DFT results

Q: What does r2SCAN give for fcc Ir symmetric tilt Σ5 (310)/[001] GB with In solute (one segregated atom for every 0.94 nm² of boundary) (remark: only its sign was checked against measurements)?
A: The Rice-Wang change in cleavage work per impurity atom (negative when embrittling), impurity at its minimum-energy site on either cleaved surface is -1.54 eV and the solute-induced change in work of separation, with the solute at its most stable site on either fracture surface is -0.26 J/m².